DFT (PBEsol) gives TiAg₆Al (space group #25) a formation enthalpy of -0.01 eV/atom.
SCAN predicts that copper gallium selenide (space group #72) (remark: doubtful: it includes the strain energy of another functional's geometry) has a formation enthalpy of -0.38 eV/atom. Experiment gives CuGaSe2 (I-42d) a formation enthalpy of -0.8203 eV/atom.
HSE06+D3(BJ) gives InPTe (space group #12) (remark: doubtful: it includes the strain energy of another functional's geometry) a formation enthalpy of -0.04 eV/atom.
r2SCAN meta-GGA gives Mo₂RuCo (space group #123) a formation enthalpy of 0.11 eV/atom.
DFT (PBEsol) predicts that Ru3Ge (space group P63/mmc) has a formation enthalpy of 0.11 eV/atom.
DFT (PBEsol) predicts that Al₇P₅Sb₂ (space group #160) has a formation enthalpy of -0.37 eV/atom.
HSE06 hybrid DFT predicts that V2Ru (space group P-3m1) has a formation enthalpy of -0.47 eV/atom.
r2SCAN meta-GGA predicts that Ba₂CoCuN (space group #123) (remark: doubtful) has a formation enthalpy of -0.26 eV/atom.
r2SCAN meta-GGA predicts that Ca4Cu8PbGeAs6 (space group I-42m) has a formation enthalpy of -0.53 eV/atom.
r2SCAN+D3(BJ) predicts that C₁₈H₁₂AuS₁₂ (space group #2) has a formation enthalpy of 0.03 eV/atom.
DFT (PBEsol) gives Pt₂B (space group #123) a formation enthalpy of -0.11 eV/atom.
HSE06 hybrid DFT gives Cu₃GeTe₂ (space group #194) (remark: doubtful: it includes the strain energy of another functional's geometry) a formation enthalpy of 0.00 eV/atom.
HSE06 hybrid DFT predicts that Au₂ScAsSe₄ (space group #82) has a formation enthalpy of -0.42 eV/atom.
r2SCAN+rVV10 predicts that La₄PdO₈ (space group #65) has a formation enthalpy of -2.97 eV/atom.
PET-OMat-S (machine-learned potential) gives HoFe₃Cu₂ (space group #191) a formation enthalpy of -0.02 eV/atom.
PET-OMat-S (machine-learned potential) predicts that HfPd6Ge6 (space group P6/mmm) has a formation enthalpy of -0.35 eV/atom.
HSE06 hybrid DFT gives In₂BiS₄ (space group #74) (remark: doubtful: it includes the strain energy of another functional's geometry) a formation enthalpy of -0.43 eV/atom.
SevenNet-0 (machine-learned potential) predicts that NbMn₈Fe₃ (space group #156) has a formation enthalpy of 0.04 eV/atom.
DFT-LDA predicts that HfTiSi2O8 (space group I-4m2) (remark: doubtful: it includes the strain energy of another functional's geometry) has a formation enthalpy of -3.32 eV/atom.
DFT-LDA predicts that Ni2Se3 (space group R-3m) (remark: doubtful: it includes the strain energy of another functional's geometry) has a formation enthalpy of -0.27 eV/atom.
DFT-LDA gives Bi₃Te₂S₂ (space group #12) (remark: doubtful: it includes the strain energy of another functional's geometry) a formation enthalpy of -0.21 eV/atom.
r2SCAN meta-GGA gives HgTl₄P₄Te (space group #160) a formation enthalpy of 0.09 eV/atom.
HSE06 hybrid DFT gives Ta₆AgAu (space group #200) (remark: doubtful: it includes the strain energy of another functional's geometry) a formation enthalpy of 0.12 eV/atom.
PET-OMat-S (machine-learned potential) gives CoNi3Cu2 (space group P3m1) a formation enthalpy of 0.01 eV/atom.
PET-OMat-S (machine-learned potential) gives Rh₄AuPb₃ (space group #123) a formation enthalpy of 0.09 eV/atom.
PET-OMAD-S (machine-learned potential) predicts that TiTaS₂Se₂ (space group #12) (remark: doubtful: it includes the strain energy of another functional's geometry) has a formation enthalpy of -1.12 eV/atom.
MACE-MPA-0 (machine-learned potential) predicts that Ti₈Ni (space group #139) has a formation enthalpy of -0.04 eV/atom.
RPA@r2SCAN predicts that V₂CuZn (space group #40) has a formation enthalpy of 0.15 eV/atom.
SevenNet-0 (machine-learned potential) predicts that CaBiAsO₆ (space group #149) has a formation enthalpy of -1.55 eV/atom.
r2SCAN meta-GGA gives FeCo2Pd (space group P4/mmm) (remark: doubtful: it includes the strain energy of another functional's geometry) a formation enthalpy of -0.02 eV/atom.
rev-vdW-DF2 gives PtNbMoS6 (space group P3m1) a formation enthalpy of -0.77 eV/atom.
r2SCAN meta-GGA gives Pb₄Zn₃Se₇ (space group #160) (remark: doubtful: it includes the strain energy of another functional's geometry) a formation enthalpy of -0.55 eV/atom.